Computed values

atomic H adsorbed on Pt(111), with a quarter layer of O in fcc hollows (2×2), coverage 0.94 per nm²
functional: vdW-DF2
shortest H-Pt bond length between adsorbate and surface: 1.57 angstrom